According to r²SCAN+rVV10, HBr on fluorinated bixbyite In2O3(111) (3.4 bridging F/nm²) (coverage 0.56 per nm², intact) (remark: at best metastable, as a reacted form is lower in r2SCAN+rVV10) has a shortest bond from adsorbate Br to surface In of 2.97 Å and a largest Br-H bond length change upon adsorption of 0.009 Å. At the r²SCAN+rVV10 level, adsorbed HBr on clean In0.5Ga0.5As(110) (coverage 0.69 per nm², intact) (remark: the alloy is an ordered stand-in; at best metastable, as a reacted form is lower in r2SCAN+rVV10) shows a shortest bond from adsorbate Br to surface In of 3.08 Å and a largest Br-H bond length change upon adsorption of 0.011 Å.